Calculated properties

at 0 K, r2SCAN gives monoclinic KAgTa2Si4O14 in Pc a largest linear electro-optic coefficient at constant strain of 28.51 pm/V, a clamped n³r along the optimal direction of 177.6 pm/V and a highest ratio of constant-strain n³r to relative permittivity along the field of 10.50 pm/V.

r2SCAN+U predicts that rhombohedral Ni5Pd3O12 in R3 has an average volume per atom of 10.0 A^3/atom.

G0W0 with spin-orbit coupling gives wurtzite GaN in P63mc a calculated band gap of 3.50 eV. As measured, GaN (P63mc) has a band gap of 3.4 eV (hexagonal).

DFT-r2SCAN gives rhombohedral CuBeAlO3 in R3m a magnetization M of 0.00 μB per atom.

r2SCANh gives orthorhombic Ge5Si in Pbam a calculated Eg^dir of 1.31 eV, a calculated density of 4.76 g/cc and an energy above the lowest-energy combination of other phases of 40 meV per atom.

DFT-r2SCAN gives monoclinic BaBeTe2 in C2/c a magnetization M of 0.00 μB per atom.

DFT-HSE06 predicts that trigonal Ba5Sn6O15 in P-3m1 has a calculated band gap of 2.59 eV.

DFT-r2SCAN gives CdMn5Al4As4Se6 in Pm (remark: without scattering by spins) a lattice thermal conductivity along the a axis at 300 K from the Boltzmann transport equation with r2SCAN of 3.98 W/m·K, a lattice contribution to the thermal conductivity along b at 300 K (Boltzmann transport, r2SCAN meta-GGA) of 8.54 W/m·K, a κL along c at 300 K (r2SCAN-BTE) of 5.74 W/m·K, a mean κ_lat at 300 K with no phonon–isotope scattering (r2SCAN phonon BTE) of 6.14 W/m·K and a r2SCAN Boltzmann-transport lattice thermal conductivity κl along the best-conducting direction at 300 K of 8.54 W/m·K.

DFT-r2SCAN gives Sc4MgRu5 in P4/mmm (remark: the magnetic order is undecided) a magnetization M of 0.06 μB per atom.

DFT-r2SCAN gives Cu4Si in P213 a magnetization M of 0.00 μB per atom.

Boltzmann equation in r2SCAN+U gives CrB4O6N in F-43m (temperature: 300, grain: 20) a mean relative phonon linewidth at 300 K (BTE, r2SCAN+U) of 0.26 % and a relative contribution of phonon coherences to the lattice thermal conductivity at 300 K (BTE, r2SCAN+U) of 0.35 %.

DFT-r2SCAN gives tetragonal manganese tetraboride in P4_2/nmc a ΔHf of 0.19 eV atom⁻¹.

r2SCAN+U gives the (130) facet of orthorhombic Fe2MoO6 in Pbcn a surface energy of 0.85 J m⁻².

DFT-r2SCAN gives NiMn5N5 in P4/nmm (remark: the magnetic order is undecided) a magnetization M of 0.00 μB per atom.

DFT-r2SCAN predicts that KBaPb2Hf2TiTaS12 in P1 has a ΔHf of -1.42 eV atom⁻¹.

DFT-HSE06 gives orthorhombic Na2Si2S5 in Pbcn a calculated band gap of 4.27 eV.

DFT-r2SCAN predicts that monoclinic KSrBiTeO6 in P2_1 has a calculated density of 6.31 g/cc, an energy above the lowest-energy combination of other phases of -18 meV per atom and a cohesive energy (E_coh) of 4.25 eV atom⁻¹.

r2SCAN+rVV10 gives the (010) surface of RhIrSe3 in Pca21 a work function Φ of 4.88 eV.

DFT-r2SCAN predicts that Mg2GeO4 in Fd-3m (temperature: 300) has a r2SCAN Boltzmann-transport lattice thermal conductivity κl along the best-conducting direction at 300 K of 34.28 W/m·K, a mean κ_lat at 300 K with no phonon–isotope scattering (r2SCAN phonon BTE) of 35.86 W/m·K, a four-phonon scattering rate of heat-carrying phonons normalized to their total rate at 300 K (Boltzmann equation, r2SCAN functional) of 2.5 %, a phonon mean free path at 50% cumulative lattice thermal conductivity at 300 K (BTE, r2SCAN) of 119.1 nm, a lattice thermal conductivity along the a axis at 300 K from the Boltzmann transport equation with r2SCAN of 34.28 W/m·K and a lattice contribution to the thermal conductivity along b at 300 K (Boltzmann transport, r2SCAN meta-GGA) of 34.28 W/m·K.

r2SCAN+rVV10 predicts that cubic caesium sodium bismuth chloride in Fm-3m has a bulk modulus B0 of 24 GPa.

DFT-r2SCAN predicts that trigonal scandium oxysulphide in P-3m1 has a calculated density of 3.77 g/cc.

SCAN gives triclinic PbLaSn2GeP3S12 in P1 a calculated density of 3.93 g/cc.

r2SCAN+rVV10 predicts that NaMoSbO4F2 in P-421m has a calculated density of 4.59 g/cc, an energy above the lowest-energy combination of other phases of 28 meV per atom and a cohesive energy (E_coh) of 4.81 eV atom⁻¹.

r2SCAN+D4 predicts that the (1-10) facet of triclinic (BF3)(CF4)2(SeF4) in P1 has a surface energy of 0.07 J m⁻².

r2SCAN+rVV10 predicts that the (110) facet of orthorhombic Ag2AuTaS4 in Pmn2_1 has an ionization potential (IP) of 5.70 eV.

r2SCAN+rVV10 gives orthorhombic SnBi8Se in Imm2 an elastic shear modulus of 17 GPa and a modulus of elasticity of 43 GPa.

AMSET without the carriers' screening of phonons (r2SCAN's bands fitted to HSE06's, with spin-orbit coupling) predicts that rhombohedral CaSb2Te4 in R-3m has a POP share of the total electron scattering rate at 600 K (pure crystal) of 96 %, an AMSET n-type PF_best/PF_worst at 600 K and the optimal doping for the best axis of 9.3, a (S²σ)_max along the best-performing axis (n-type, T = 600 K, AMSET) of 5.9 μW/(cm K²), an AMSET n-type conductivity at 600 K for n = 10¹⁹ cm⁻³ of 87 S/cm and an electron drift mobility μ computed using AMSET at a carrier density of 10¹⁹ cm⁻³ and 600 K of 54 cm2/V·s.

DFT-HSE06 predicts that triclinic GeSb4SiO7(BO3)2 in P1 (remark: without LO-TO splitting) has an ω_max(Γ) of 1376 cm^-1.

r2SCAN+U predicts that the (101) facet of tetragonal LiFe2AlRh2O8 in P4_32_12 has a surface energy of 1.71 J m⁻².

r2SCAN+U predicts that the (100) surface of MnRh2O4 in Pnma has a surface energy of 1.41 J m⁻².

r2SCAN+rVV10 predicts that cubic Ag3TaTe4 in P-43m has a calculated density of 6.57 g/cc, an energy above the lowest-energy combination of other phases of 0 meV per atom and a cohesive energy (E_coh) of 3.70 eV atom⁻¹.

DFT-r2SCAN predicts that the (10-12) surface of RbBaSb in P63/mmc has a surface energy of 0.41 J m⁻².